Computed values

## Si2H6(ads) → SiH3SiH2(ads) + H(ads) on Mo(110) at a N(CH3)2 precoverage of 2.7 nm⁻², 1.12 nm² cell
harmonic transition-state theory on rev-vdW-DF2 results
remark: this method missed its lab check on clean surfaces' barriers; the layer rearranges into a higher form than its reference, and a lower one may exist; an adsorbate has partly split; an adsorbed state may be short-lived; no saddle was found on the path; may be too fast, as any rise to the separated fragments isn't counted; a reactant or product has no intact minimum; further bonds break past the saddle
log10 k_b (s⁻¹ per site, unit coverages) at 300 °C: -16.6